We ran PBEsol on Hf₃Ge₃N₈ (#166) and found that its volume is 11.6 Å³ per atom.

When lutetium niobium vanadium oxide (Lu₂NbVO₈) (#82) is calculated with r2SCAN, the volume is 11.7 Å³ per atom.